Task: estimate the HSE06 result for Y2RhPd [P4/mmm].
Answer: DOS within ~0.4 eV of EF 0.468 states/eV per atom

Q: What does LDA give for TiMo2Si2C5 [P3m1]?
A: The DOS within ~0.4 eV of EF is 0.518 states/eV per atom.

Q: What does HSE06 give for a (100) slab of WRuNi2 [I-4m2] (5.5 Å film)?
A: The calculated VBM–CBM gap is 0.00 eV.

Q: What does PBEsol give for a (10-10) slab of Y3RhGa3Si2 [P-62m] (5.9 Å film)?
A: The DOS within ~0.2 eV of EF is 0.531 states/eV per atom.

Task: estimate the r2SCAN result for a neutral Pt vacancy (next to 10 Pt and 2 Sb) in Pt7Sb [Fm-3m] (32-atom cell).
Answer: DOS within ~0.4 eV of EF 0.906 states/eV per atom

Q: What does HSE06 give for a (100) slab of Rh2AgGa2 [P4/mbm] (14.2 Å film)?
A: The calculated VBM–CBM gap is 0.00 eV.

Q: What does PET-OMat-S (machine-learned potential) give for ordered Ni3Sn0.5Ge0.5Se4 [Imm2]?
A: The formation energy from the elements is -0.19 eV atom⁻¹.

Q: What does r2SCAN give for a Mn-for-Nb substitution in fergusonite LuNbO4 (1 in 4) (remark: doubtful: two programs disagree under PBEsol)?
A: The energy of substitution is 5.30 eV.

Task: estimate the HSE06 result for the (110) surface of Y3Ru2Zn [P4/mmm] (9.6 Å film).
Answer: WF 3.55 eV

Task: estimate the r2SCAN result for ZnSnPSb [Cc].
Answer: formation energy from the elements -0.16 eV atom⁻¹

Task: estimate the r2SCAN result for Zn2HfSiO6 [R3] (remark: doubtful: two programs disagree under PBEsol).
Answer: harmonic mean of the directional hole effective masses 2.914 m_e

Task: estimate the r2SCAN result for a Br-for-Se substitution in Zn7S4Se3 [R3] (1 in 6).
Answer: calculated largest spacing between adjacent energy levels near the Fermi level 2.183 eV and calculated highest occupied to lowest unoccupied eigenvalue gap 0.000 eV

Q: What does LDA give for Hf6CoPt [Pm-3]?
A: The DOS within ~0.4 eV of EF is 1.209 states/eV per atom.

Task: estimate the HSE06 result for a (101) slab of CaCu4Zn4 [I4/m] (15.1 Å film).
Answer: DOS within ~0.2 eV of EF 0.325 states/eV per atom

Task: estimate the r2SCAN result for the (100) surface of WRu3 [I4/mmm] (7.6 Å film).
Answer: DOS within ~0.2 eV of EF 1.155 states/eV per atom

Q: What does PBEsol give for a (100) slab of ScCuOS [P4/nmm] (3.6 Å film)?
A: The electron affinity is 3.33 eV.